Relaxed structures from a DFT study of these cases:
- a Si dangling bond (backed by two Si and one Ge, a centre of the Pb family) with added NH2 near the interface of SiO2 on Si0.75Ge0.25(001) strained to Si
- a Si dangling bond (backed by two Si and one Ge, a centre of the Pb family) near the interface of SiO2 on Si0.75Ge0.25(001) strained to Si

They can include metastable forms and reference structures, such as a clean host or a free molecule. Learned potentials proposed many of the starting structures, and made any amorphous part.

A periodic cell (Ge20H7NO69Si113, charge +1, net moment 1 μB), relaxed in r2SCAN:
210
Lattice="10.8886 0 0 0 10.8886 0 0.5327 0.1803 30.2467" pbc="T T T"
O 2.832 8.189 0.158
O 8.347 2.697 0.252
Si 4.421 4.103 0.617
Si 1.675 7.091 0.585
Si 3.955 9.312 0.619
Si 1.295 1.262 0.692
Si 7.267 1.552 0.747
Si 7.466 7.362 0.747
Si 9.156 9.09 0.731
Si 9.464 3.768 0.829
Si 2.834 5.405 1.843
Si 5.599 8.192 1.937
Si 2.842 0.032 1.965
Si 5.696 2.757 2.046
Si 8.336 5.513 1.964
Si 0.109 8.194 1.962
Si 8.31 10.837 2.091
Si 0.072 2.595 2.172
Si 4.219 6.768 3.248
Si 4.23 1.395 3.315
Si 1.519 4.063 3.308
Si 1.485 9.546 3.33
Si 7.012 4.14 3.384
Si 9.715 6.797 3.367
Si 6.869 9.541 3.399
Si 9.629 1.272 3.506
Si 2.891 2.752 4.711
Ge 5.55 5.442 4.742
Si 2.885 8.164 4.656
Si 8.313 8.178 4.712
Si 8.324 2.749 4.781
Ge 0.157 5.403 4.757
Ge 0.139 10.812 4.84
Ge 5.524 10.904 4.785
Ge 1.531 1.388 6.144
Si 4.207 4.073 6.147
Ge 1.549 6.825 6.125
Ge 6.959 6.832 6.141
Si 4.171 9.495 6.133
Ge 6.943 1.401 6.17
Si 9.678 4.054 6.171
Si 9.625 9.471 6.185
Si 2.884 5.44 7.546
Si 8.319 5.423 7.528
Si 0.132 8.147 7.537
Si 5.557 8.188 7.533
Si 2.859 10.868 7.536
Si 0.139 2.721 7.563
Si 5.561 2.753 7.554
Si 8.306 10.88 7.552
Si 4.195 1.379 8.871
Si 9.649 1.366 8.916
Si 1.527 4.065 8.893
Si 6.962 4.078 8.9
Si 4.218 6.824 8.909
Si 9.664 6.788 8.882
Si 1.493 9.51 8.887
Si 6.929 9.529 8.896
Si 8.307 8.157 10.233
Si 2.892 2.736 10.285
Si 8.307 2.738 10.305
Ge 5.586 5.433 10.303
Ge 11.019 5.403 10.282
Si 2.865 8.196 10.285
Ge 5.535 10.906 10.279
Ge 11.009 10.858 10.303
Ge 1.545 1.365 11.688
Ge 6.893 1.412 11.712
Si 4.228 4.066 11.703
Si 9.666 4.061 11.705
Ge 1.529 6.793 11.68
Ge 6.986 6.828 11.705
Si 9.609 9.474 11.651
Si 4.176 9.564 11.691
Si 10.957 8.112 13.019
Si 5.569 8.236 13.015
Si 8.226 10.816 12.997
Si 11.048 2.716 13.058
Si 2.927 5.438 13.086
Si 8.346 5.425 13.106
Si 5.534 2.771 13.183
Si 2.871 10.903 13.154
Si 9.601 1.294 14.251
Si 1.434 9.437 14.34
Si 1.566 4.057 14.409
Si 4.279 6.897 14.396
Si 6.977 4.13 14.505
Si 9.665 6.802 14.492
Si 6.883 9.528 14.451
Si 4.191 1.405 14.593
Si 10.888 10.761 15.59
Si 8.36 2.643 15.71
Si 2.817 8.166 15.739
Ge 11.106 5.42 15.815
Si 8.292 8.21 15.803
Ge 5.784 5.736 15.854
Si 3.024 2.976 15.96
Ge 5.559 10.881 15.953
O 1.039 0.926 16.305
Si 10.043 3.657 16.968
Si 4.224 4.595 17.095
Si 1.828 6.567 17.14
Si 9.427 9.745 17.106
Si 7.294 1.142 17.163
Si 3.962 9.553 17.21
Si 0.766 2.06 17.441
O 2.28 2.664 17.448
Ge 7.004 7.136 17.501
O 3.045 5.6 17.657
O 8.376 10.891 17.654
H 1.989 10.694 17.955
H 9.63 4.029 18.33
N 2.888 10.366 18.262
O 5.039 3.966 18.353
O 10.013 8.951 18.416
O 6.811 1.992 18.469
O 1.113 7.185 18.457
Si 5.423 8.503 18.634
O 11.17 1.239 18.752
Si 6.332 3.391 19.127
H 3.216 10.888 19.062
O 7.566 4.449 19.176
O 9.613 6.409 19.231
Si 10.652 7.666 19.19
Si 8.037 6 19.405
O 5.973 9.831 19.466
O 4.86 7.476 19.791
Si 10.9 1.267 20.349
O 5.84 3.106 20.621
O 9.315 1.206 20.72
O 11.065 8.155 20.672
O 0.66 2.637 20.87
O 4.646 0.778 20.979
O 7.74 6.318 20.979
Si 5.657 10.402 20.957
O 0.695 10.809 20.957
O 3.248 2.951 21.239
Si 4.601 7.655 21.388
Si 4.708 2.33 21.467
O 1.601 4.983 21.607
Si 10.941 9.466 21.61
O 7.035 10.919 21.594
O 3.066 7.267 21.703
Si 8.596 0.271 21.847
Si 1.774 3.364 21.78
O 4.949 9.195 21.781
O 9.355 9.73 21.847
O 5.539 6.676 22.257
Si 7.033 6.095 22.428
Si 2.339 6.085 22.534
O 6.997 4.532 22.873
O 5.207 2.504 23
O 0.788 9.202 23.014
O 8.758 0.973 23.285
O 1.491 2.845 23.28
O 3.469 5.246 23.337
O 1.349 6.718 23.634
O 7.752 6.945 23.603
Si 6.203 3.482 23.832
H 1.95 3.243 24.027
Si 0.684 8.086 24.175
O 10.044 7.767 24.511
Si 8.097 1.2 24.734
O 7.2 2.546 24.69
O 5.336 4.352 24.889
Si 3.92 5.116 24.872
Si 8.613 7.213 24.943
O 7.204 10.782 25.139
O 2.747 4.202 25.533
O 1.402 8.63 25.499
O 4.045 6.566 25.56
O 8.761 5.804 25.749
O 9.318 1.429 25.769
O 7.963 8.344 25.915
O 5.446 8.821 25.941
Si 6.894 9.541 26.142
H 2.855 10.615 26.108
O 0.764 2.681 26.386
Si 4.549 7.658 26.645
Si 2.168 9.444 26.662
Si 2.041 3.562 26.834
Si 10.164 2.231 26.877
O 9.373 3.607 27.237
Si 8.986 5.186 27.225
O 3.264 8.404 27.295
O 3.125 2.616 27.567
O 5.3 4.153 27.649
O 6.936 10.175 27.644
O 1.639 4.779 27.812
O 5.41 6.836 27.76
O 1.104 9.953 27.779
O 10.19 6.033 27.94
O 5.385 1.448 27.966
O 10.365 1.193 28.116
O 7.615 5.364 28.058
Si 4.577 2.82 28.237
Si 6.032 5.448 28.319
Si 6.169 0.232 28.704
Si 0.596 5.533 28.779
Si 11.034 10.763 28.793
O 9.921 9.741 29.405
O 1.399 6.738 29.503
O 5.118 10.201 29.534
H 7.713 7.31 29.56
O 7.238 0.932 29.693
O 4.425 3.114 29.831
H 2.348 2.386 29.948
O 10.944 4.462 29.859
O 5.777 5.365 29.931
O 0.965 0.321 30.115

A periodic cell (Ge20H7NO69Si113, charge +2), relaxed in r2SCAN:
210
Lattice="10.8886 0 0 0 10.8886 0 0.5327 0.1803 30.2467" pbc="T T T"
O 2.83 8.191 0.159
O 8.35 2.696 0.252
Si 4.419 4.103 0.597
Si 1.672 7.092 0.569
Si 3.956 9.313 0.605
Si 1.29 1.258 0.673
Si 7.267 1.551 0.731
Si 7.461 7.357 0.732
Si 9.151 9.088 0.713
Si 9.468 3.769 0.816
Si 2.835 5.406 1.838
Si 5.599 8.191 1.931
Si 2.84 0.033 1.956
Si 5.692 2.757 2.037
Si 8.333 5.513 1.958
Si 0.104 8.197 1.956
Si 8.311 10.835 2.085
Si 0.079 2.597 2.163
Si 4.217 6.77 3.237
Si 4.229 1.395 3.303
Si 1.52 4.065 3.299
Si 1.484 9.547 3.316
Si 7.008 4.139 3.371
Si 9.713 6.798 3.357
Si 6.869 9.54 3.389
Si 9.63 1.275 3.49
Si 2.89 2.751 4.709
Ge 5.551 5.446 4.738
Si 2.883 8.165 4.656
Si 8.312 8.178 4.713
Si 8.322 2.75 4.778
Ge 0.157 5.405 4.753
Ge 0.139 10.813 4.834
Ge 5.523 10.906 4.78
Ge 1.529 1.387 6.136
Si 4.208 4.075 6.138
Ge 1.546 6.824 6.119
Ge 6.957 6.831 6.137
Si 4.172 9.498 6.126
Ge 6.942 1.399 6.163
Si 9.678 4.056 6.163
Si 9.626 9.473 6.178
Si 2.885 5.44 7.548
Si 8.32 5.423 7.531
Si 0.133 8.148 7.541
Si 5.555 8.189 7.536
Si 2.86 10.868 7.539
Si 0.138 2.721 7.565
Si 5.562 2.755 7.556
Si 8.305 10.88 7.555
Si 4.194 1.382 8.868
Si 9.648 1.367 8.914
Si 1.528 4.064 8.89
Si 6.962 4.079 8.898
Si 4.218 6.825 8.907
Si 9.663 6.79 8.881
Si 1.494 9.511 8.886
Si 6.929 9.529 8.893
Si 8.306 8.157 10.242
Si 2.892 2.737 10.295
Si 8.307 2.739 10.314
Ge 5.588 5.436 10.311
Ge 11.022 5.405 10.288
Si 2.865 8.196 10.295
Ge 5.535 10.908 10.284
Ge 11.01 10.86 10.31
Ge 1.544 1.365 11.691
Ge 6.89 1.415 11.714
Si 4.23 4.069 11.707
Si 9.668 4.062 11.706
Ge 1.53 6.792 11.684
Ge 6.985 6.829 11.712
Si 9.609 9.476 11.653
Si 4.177 9.566 11.693
Si 10.956 8.111 13.029
Si 5.569 8.239 13.03
Si 8.225 10.817 13.006
Si 11.049 2.717 13.072
Si 2.928 5.44 13.101
Si 8.347 5.425 13.119
Si 5.535 2.774 13.196
Si 2.871 10.903 13.164
Si 9.596 1.297 14.255
Si 1.435 9.437 14.344
Si 1.568 4.058 14.418
Si 4.277 6.902 14.409
Si 6.979 4.132 14.516
Si 9.667 6.8 14.502
Si 6.885 9.533 14.462
Si 4.188 1.407 14.597
Si 10.891 10.766 15.597
Si 8.365 2.645 15.726
Ge 11.107 5.416 15.833
Si 2.813 8.172 15.755
Si 8.297 8.213 15.817
Ge 5.788 5.742 15.867
Si 3.028 2.978 15.975
Ge 5.558 10.887 15.964
O 1.043 0.945 16.282
Si 10.05 3.651 16.989
Si 4.229 4.598 17.11
Si 9.435 9.749 17.121
Si 7.296 1.144 17.177
Si 1.829 6.569 17.157
Si 3.956 9.565 17.223
Si 0.777 2.048 17.45
O 2.285 2.665 17.457
Ge 7.012 7.136 17.511
O 3.049 5.604 17.664
O 8.377 10.891 17.659
H 1.944 10.595 18.082
H 9.635 4.026 18.349
N 2.908 10.393 18.282
O 5.046 3.968 18.36
O 10.024 8.955 18.425
O 6.812 1.993 18.478
O 1.117 7.192 18.469
Si 5.425 8.506 18.639
O 11.177 1.205 18.744
Si 6.336 3.393 19.141
H 3.238 10.906 19.087
O 7.572 4.45 19.176
O 9.616 6.412 19.231
Si 10.655 7.668 19.207
Si 8.043 5.997 19.417
O 5.972 9.836 19.461
O 4.856 7.477 19.785
Si 10.908 1.258 20.347
O 5.845 3.108 20.632
O 9.323 1.201 20.715
O 11.065 8.155 20.686
O 0.671 2.636 20.837
O 4.65 0.78 20.977
O 7.744 6.318 20.985
Si 5.66 10.403 20.959
O 0.705 10.806 20.961
O 3.252 2.952 21.236
Si 4.597 7.655 21.386
Si 4.709 2.33 21.474
O 1.601 4.984 21.593
Si 10.948 9.469 21.626
O 7.042 10.916 21.587
O 3.062 7.269 21.696
Si 8.6 0.275 21.849
Si 1.773 3.364 21.765
O 4.952 9.193 21.775
O 9.363 9.736 21.862
O 5.535 6.67 22.247
Si 7.028 6.093 22.432
Si 2.337 6.084 22.525
O 6.995 4.53 22.875
O 5.206 2.501 23.006
O 0.797 9.203 23.027
O 8.753 0.99 23.28
O 1.475 2.842 23.26
O 3.468 5.245 23.326
O 1.348 6.713 23.629
O 7.738 6.949 23.606
Si 6.202 3.483 23.837
H 1.933 3.234 24.011
Si 0.683 8.076 24.178
O 10.04 7.758 24.498
Si 8.094 1.203 24.731
O 7.197 2.549 24.701
O 5.333 4.357 24.889
Si 3.915 5.118 24.862
Si 8.61 7.211 24.939
O 7.205 10.781 25.13
O 2.742 4.202 25.522
O 1.39 8.607 25.514
O 4.037 6.568 25.554
O 8.755 5.801 25.745
O 9.315 1.425 25.771
O 7.968 8.344 25.915
O 5.448 8.82 25.929
Si 6.896 9.539 26.13
H 2.842 10.609 26.086
O 0.762 2.679 26.378
Si 4.549 7.659 26.634
Si 2.167 9.439 26.656
Si 2.038 3.561 26.82
Si 10.162 2.231 26.87
O 9.375 3.607 27.24
Si 8.983 5.184 27.219
O 3.271 8.41 27.294
O 3.122 2.615 27.558
O 5.299 4.153 27.644
O 6.936 10.173 27.635
O 1.639 4.776 27.806
O 5.41 6.837 27.751
O 1.114 9.953 27.785
O 10.186 6.034 27.937
O 5.384 1.45 27.961
O 10.369 1.196 28.116
O 7.616 5.361 28.061
Si 4.573 2.821 28.224
Si 6.032 5.45 28.306
Si 6.169 0.232 28.688
Si 0.595 5.534 28.764
Si 11.032 10.762 28.783
O 9.915 9.738 29.392
O 1.399 6.739 29.493
H 7.704 7.304 29.548
O 5.12 10.204 29.528
O 7.239 0.929 29.685
O 4.416 3.113 29.823
H 2.341 2.372 29.92
O 10.949 4.47 29.857
O 5.774 5.368 29.923
O 0.947 0.311 30.125

A periodic cell (Ge20H7NO69Si113), relaxed in r2SCAN:
210
Lattice="10.8886 0 0 0 10.8886 0 0.5327 0.1803 30.2467" pbc="T T T"
O 8.333 2.711 0.246
O 2.823 8.199 0.153
Si 4.414 4.115 0.631
Si 1.667 7.102 0.597
Si 3.944 9.321 0.63
Si 1.291 1.28 0.708
Si 9.151 9.105 0.745
Si 7.257 1.566 0.759
Si 9.449 3.779 0.836
Si 7.46 7.379 0.757
Si 2.822 5.415 1.843
Si 5.588 8.204 1.941
Si 2.834 0.042 1.97
Si 8.328 5.526 1.965
Si 0.103 8.204 1.965
Si 5.689 2.77 2.051
Si 8.297 10.851 2.093
Si 0.052 2.605 2.176
Si 4.22 1.407 3.324
Si 1.506 4.072 3.314
Si 4.21 6.777 3.258
Si 1.475 9.556 3.342
Si 7.005 4.153 3.395
Si 9.706 6.808 3.374
Si 6.857 9.553 3.407
Si 9.616 1.279 3.519
Si 2.88 2.763 4.709
Ge 5.538 5.448 4.742
Si 2.875 8.174 4.652
Si 8.301 8.189 4.709
Si 8.314 2.758 4.779
Ge 0.145 5.412 4.757
Ge 0.127 10.822 4.84
Ge 5.512 10.913 4.788
Ge 1.52 1.4 6.148
Ge 1.539 6.837 6.128
Ge 6.947 6.843 6.143
Si 4.156 9.503 6.139
Ge 6.932 1.413 6.176
Si 4.193 4.082 6.155
Si 9.664 4.063 6.178
Si 9.612 9.48 6.19
Si 5.547 2.76 7.55
Si 8.304 5.433 7.521
Si 2.871 5.45 7.54
Si 5.546 8.196 7.527
Si 11.005 8.156 7.531
Si 2.842 10.876 7.529
Si 8.294 10.889 7.546
Si 11.016 2.73 7.557
Si 4.18 1.384 8.87
Si 9.637 1.375 8.916
Si 1.513 4.075 8.895
Si 6.948 4.088 8.9
Si 4.206 6.834 8.91
Si 9.652 6.794 8.883
Si 1.475 9.519 8.889
Si 6.916 9.538 8.894
Si 8.296 8.166 10.222
Si 2.878 2.742 10.272
Si 8.295 2.749 10.293
Ge 5.57 5.441 10.294
Ge 11.004 5.409 10.275
Si 2.85 8.206 10.275
Ge 5.517 10.911 10.266
Ge 10.991 10.866 10.298
Ge 1.53 1.376 11.685
Ge 6.877 1.419 11.698
Si 4.212 4.072 11.698
Si 9.653 4.067 11.704
Ge 1.513 6.803 11.675
Ge 6.974 6.836 11.699
Si 9.59 9.482 11.65
Si 4.162 9.571 11.688
Si 10.945 8.125 13.01
Si 5.551 8.237 13.003
Si 8.197 10.823 12.985
Si 11.028 2.717 13.052
Si 2.908 5.441 13.072
Si 8.334 5.436 13.096
Si 2.856 10.91 13.142
Si 5.527 2.782 13.165
Si 9.581 1.284 14.241
Si 1.428 9.441 14.338
Si 1.541 4.069 14.405
Si 4.266 6.892 14.384
Si 6.86 9.53 14.445
Si 6.971 4.133 14.497
Si 9.65 6.818 14.484
Si 4.176 1.421 14.577
Si 10.883 10.766 15.58
Si 8.363 2.654 15.702
Si 2.83 8.186 15.724
Ge 11.092 5.443 15.809
Ge 5.774 5.735 15.842
Si 8.282 8.227 15.798
Si 3.009 2.99 15.941
Ge 5.559 10.912 15.941
O 1.002 0.99 16.239
Si 10.042 3.676 16.97
Si 4.208 4.606 17.085
Si 1.826 6.592 17.118
Si 9.423 9.763 17.101
Si 7.295 1.163 17.161
Si 3.975 9.605 17.188
Si 0.756 2.065 17.423
O 2.29 2.637 17.448
Ge 6.987 7.145 17.488
O 3.029 5.611 17.653
O 8.371 10.909 17.655
H 2.997 0.73 18.104
N 3.023 10.615 18.184
O 5.017 3.97 18.349
H 9.61 4.039 18.328
O 1.116 7.231 18.439
O 9.992 8.965 18.423
O 6.804 2.007 18.471
Si 5.41 8.52 18.617
O 11.159 1.245 18.738
H 2.41 10.271 18.906
Si 6.317 3.406 19.12
O 7.548 4.468 19.172
O 9.612 6.412 19.216
Si 10.64 7.675 19.173
Si 8.028 6.017 19.388
O 6.001 9.818 19.467
O 4.825 7.492 19.773
Si 10.899 1.26 20.331
O 5.834 3.127 20.62
O 9.319 1.199 20.721
O 11.059 8.15 20.662
O 0.666 2.619 20.876
Si 5.652 10.406 20.942
O 0.697 10.79 20.92
O 4.662 0.792 20.999
O 7.747 6.335 20.97
O 3.249 2.957 21.245
Si 4.59 7.663 21.371
Si 4.714 2.341 21.47
O 1.594 4.977 21.614
Si 10.937 9.46 21.6
O 7.035 10.905 21.594
O 3.057 7.266 21.698
Si 8.591 0.268 21.846
Si 1.774 3.357 21.784
O 4.93 9.203 21.766
O 9.358 9.731 21.854
O 5.535 6.684 22.234
Si 7.033 6.114 22.415
Si 2.334 6.085 22.534
O 7.001 4.553 22.87
O 5.209 2.529 23.003
O 0.795 9.202 23
O 8.75 0.978 23.282
O 1.492 2.841 23.286
O 3.466 5.255 23.34
O 1.34 6.721 23.63
O 7.741 6.967 23.596
Si 6.207 3.505 23.831
H 1.948 3.245 24.033
Si 0.68 8.093 24.169
O 10.037 7.783 24.496
Si 8.095 1.214 24.732
O 7.207 2.567 24.684
O 5.341 4.376 24.888
Si 3.918 5.129 24.876
Si 8.605 7.232 24.938
O 7.194 10.803 25.143
O 2.748 4.212 25.538
O 1.397 8.64 25.49
O 4.039 6.583 25.556
O 8.755 5.826 25.744
O 9.321 1.443 25.759
O 7.96 8.368 25.906
O 5.442 8.834 25.943
Si 6.887 9.56 26.148
H 2.843 10.624 26.103
O 0.761 2.697 26.385
Si 4.543 7.67 26.648
Si 2.156 9.456 26.661
Si 2.037 3.577 26.842
Si 10.16 2.245 26.876
O 9.364 3.622 27.221
Si 8.979 5.202 27.223
O 3.254 8.416 27.289
O 3.119 2.629 27.572
O 5.292 4.163 27.647
O 6.928 10.19 27.647
O 1.631 4.796 27.812
O 5.4 6.844 27.758
O 1.084 9.964 27.766
O 10.186 6.044 27.934
O 5.374 1.456 27.965
O 7.605 5.377 28.047
O 10.357 1.204 28.109
Si 4.572 2.83 28.246
Si 6.024 5.457 28.325
Si 6.158 0.244 28.716
Si 0.586 5.544 28.788
Si 11.028 10.778 28.797
O 9.92 9.761 29.413
O 1.389 6.748 29.508
O 5.107 10.208 29.535
H 7.709 7.329 29.568
O 7.227 0.948 29.695
O 4.426 3.126 29.834
O 10.926 4.467 29.852
O 5.771 5.373 29.931
H 2.348 2.417 29.977
O 0.98 0.345 30.096

A periodic cell (Ge20H7NO69Si113), relaxed in r2SCAN:
210
Lattice="10.8886 0 0 0 10.8886 0 0.5327 0.1803 30.2467" pbc="T T T"
O 8.344 2.7 0.25
O 2.833 8.188 0.157
Si 4.423 4.103 0.636
Si 1.678 7.091 0.601
Si 3.954 9.31 0.632
Si 1.3 1.269 0.711
Si 7.267 1.554 0.762
Si 9.459 3.767 0.841
Si 7.471 7.367 0.761
Si 9.162 9.092 0.75
Si 2.833 5.404 1.847
Si 5.599 8.194 1.944
Si 2.844 0.031 1.973
Si 8.338 5.514 1.969
Si 0.114 8.193 1.969
Si 5.7 2.758 2.054
Si 8.308 10.839 2.096
Si 0.063 2.595 2.18
Si 4.231 1.395 3.327
Si 1.518 4.061 3.318
Si 4.221 6.767 3.26
Si 1.487 9.546 3.345
Si 7.015 4.141 3.398
Si 9.717 6.797 3.377
Si 6.868 9.542 3.409
Si 9.628 1.268 3.522
Si 2.892 2.753 4.711
Ge 5.55 5.438 4.745
Si 2.887 8.164 4.655
Si 8.313 8.179 4.711
Si 8.326 2.748 4.781
Ge 0.157 5.402 4.76
Ge 0.14 10.812 4.843
Ge 5.524 10.902 4.79
Ge 1.551 6.827 6.13
Ge 6.96 6.832 6.146
Si 4.17 9.493 6.141
Ge 1.534 1.389 6.151
Ge 6.945 1.403 6.178
Si 4.205 4.071 6.157
Si 9.677 4.053 6.18
Si 9.624 9.469 6.192
Si 2.884 5.44 7.542
Si 8.318 5.423 7.523
Si 11.019 8.146 7.532
Si 5.559 8.187 7.529
Si 2.859 10.867 7.532
Si 8.307 10.879 7.547
Si 0.14 2.72 7.559
Si 5.561 2.75 7.551
Si 4.197 1.376 8.874
Si 9.65 1.365 8.918
Si 1.526 4.065 8.896
Si 6.962 4.077 8.901
Si 4.219 6.824 8.911
Si 9.665 6.786 8.884
Si 1.491 9.509 8.888
Si 6.929 9.529 8.897
Si 8.309 8.157 10.223
Si 2.892 2.735 10.274
Si 8.309 2.738 10.295
Ge 5.585 5.431 10.294
Ge 11.018 5.401 10.275
Si 2.866 8.197 10.274
Ge 5.535 10.903 10.271
Ge 11.009 10.856 10.295
Si 9.608 9.473 11.647
Ge 1.545 1.364 11.684
Ge 6.896 1.41 11.707
Si 4.227 4.063 11.699
Si 9.666 4.059 11.702
Ge 1.529 6.794 11.675
Ge 6.987 6.827 11.699
Si 4.176 9.563 11.688
Si 11.047 2.715 13.047
Si 10.957 8.111 13.008
Si 5.569 8.234 13.002
Si 8.227 10.815 12.989
Si 2.926 5.437 13.073
Si 8.345 5.425 13.095
Si 2.871 10.902 13.144
Si 5.534 2.769 13.17
Si 9.604 1.291 14.245
Si 1.433 9.437 14.334
Si 1.564 4.058 14.401
Si 4.28 6.894 14.385
Si 6.882 9.526 14.441
Si 6.976 4.128 14.495
Si 9.664 6.803 14.482
Si 4.191 1.404 14.587
Si 10.886 10.757 15.584
Si 8.358 2.641 15.698
Si 2.818 8.163 15.726
Ge 11.104 5.422 15.802
Ge 5.781 5.731 15.843
Si 8.289 8.208 15.792
Si 3.021 2.975 15.947
Ge 5.56 10.879 15.943
O 1.035 0.913 16.319
Si 10.039 3.659 16.954
Si 4.22 4.593 17.083
Si 1.827 6.565 17.127
Si 9.422 9.742 17.094
Si 7.293 1.141 17.152
Si 3.965 9.548 17.198
Si 0.762 2.066 17.434
O 2.278 2.663 17.441
Ge 7 7.134 17.492
O 3.043 5.598 17.653
O 8.375 10.891 17.651
H 2.013 10.726 17.897
N 2.881 10.357 18.248
O 5.034 3.965 18.347
H 9.627 4.028 18.319
O 1.111 7.181 18.449
O 10.007 8.95 18.41
O 6.81 1.99 18.464
Si 5.421 8.5 18.626
O 11.169 1.261 18.76
H 3.213 10.9 19.032
Si 6.328 3.39 19.116
O 7.562 4.449 19.178
O 9.611 6.408 19.232
Si 10.649 7.665 19.177
Si 8.032 6.002 19.395
O 5.973 9.825 19.467
O 4.859 7.475 19.792
Si 10.896 1.271 20.351
O 5.835 3.105 20.613
O 9.31 1.207 20.724
O 11.064 8.154 20.662
O 0.651 2.635 20.896
O 4.644 0.776 20.977
O 7.74 6.317 20.976
Si 5.654 10.399 20.953
O 0.688 10.81 20.955
O 3.244 2.947 21.242
Si 4.602 7.655 21.385
Si 4.708 2.329 21.462
O 1.602 4.98 21.619
Si 10.936 9.463 21.599
O 7.03 10.918 21.596
O 3.068 7.264 21.707
Si 8.592 0.266 21.846
Si 1.774 3.361 21.793
O 4.945 9.195 21.782
O 9.349 9.725 21.838
O 5.541 6.679 22.259
Si 7.035 6.097 22.424
Si 2.341 6.085 22.54
O 6.996 4.533 22.871
O 5.208 2.504 22.995
O 0.781 9.199 23.005
O 8.759 0.96 23.287
O 1.504 2.846 23.296
O 3.47 5.247 23.345
O 1.349 6.721 23.637
O 7.756 6.944 23.602
Si 6.204 3.481 23.829
H 1.96 3.25 24.042
Si 0.682 8.091 24.174
O 10.044 7.771 24.515
Si 8.1 1.197 24.736
O 7.204 2.543 24.681
O 5.337 4.347 24.888
Si 3.922 5.114 24.881
Si 8.613 7.214 24.947
O 7.203 10.783 25.145
O 2.748 4.203 25.541
O 1.407 8.643 25.49
O 4.052 6.566 25.563
O 9.324 1.433 25.765
O 8.763 5.807 25.752
O 7.96 8.347 25.914
O 5.445 8.823 25.949
H 2.861 10.616 26.119
Si 6.893 9.544 26.154
O 0.766 2.684 26.394
Si 4.549 7.657 26.655
Si 2.166 9.447 26.667
Si 2.042 3.564 26.848
Si 10.165 2.232 26.883
O 9.37 3.608 27.232
Si 8.988 5.188 27.232
O 3.257 8.398 27.293
O 3.129 2.618 27.573
O 5.301 4.154 27.651
O 6.936 10.178 27.651
O 1.64 4.783 27.819
O 5.409 6.834 27.765
O 1.095 9.953 27.773
O 10.194 6.032 27.94
O 5.385 1.447 27.968
O 10.361 1.189 28.114
O 7.614 5.366 28.056
Si 4.581 2.821 28.249
Si 6.032 5.447 28.331
Si 6.167 0.233 28.719
Si 0.595 5.533 28.794
Si 11.036 10.764 28.803
O 9.928 9.745 29.417
O 1.398 6.738 29.512
O 5.115 10.199 29.538
H 7.722 7.317 29.572
O 7.237 0.936 29.699
O 4.433 3.116 29.837
O 10.937 4.456 29.859
O 5.779 5.363 29.937
H 2.355 2.403 29.976
O 0.985 0.334 30.103
